DFT results

compound & symmetry & system & lab value & functional & result \\
\hline
Nb2O5 & C2/m & - & Nb2O5 (B, C2/c): refractive index 2.64 (at 632.8 nm) & DFT (PBEsol) & lowest ω_opt(Γ) (< 0 if imaginary) 89.28 cm^-1; average ε∞ 4.263; orientationally averaged refractive index in the long-wavelength limit 2.065 \\
SO2Cl2 & Fdd2 & at 6 GPa & - & r²SCAN+D3(BJ) & lowest ω_opt(Γ) (< 0 if imaginary) -70.52 cm^-1 \\
NaTbO2 & I41/amd & +1% (001) biaxial strain & - & PET-OMat-S (machine-learned potential) & lowest ω_opt(Γ) (< 0 if imaginary) 82.96 cm^-1 \\
Ga4C3 & R-3m & -1.6% biaxial strain in the (0001) plane & - & DFT (PBEsol) & lowest ω_opt(Γ) (< 0 if imaginary) 96.45 cm^-1 \\
LaIrAs & I41md & +1% biaxial strain in the (100) plane & - & DFT (PBEsol) & lowest ω_opt(Γ) (< 0 if imaginary) 60.11 cm^-1 \\
Ga2AlN2As & P3m1 & 6 GPa & - & r2SCAN meta-GGA & lowest ω_opt(Γ) (< 0 if imaginary) 43.22 cm^-1 \\
In2Al5As4Bi3 & R3m & +0.8% uniaxial strain along [1-100] & - & DFT (PBEsol) & lowest ω_opt(Γ) (< 0 if imaginary) 16.46 cm^-1 \\
AlSBr & Pmn21 & - & - & r²SCAN+D3(BJ) & lowest ω_opt(Γ) (< 0 if imaginary) 48.91 cm^-1 \\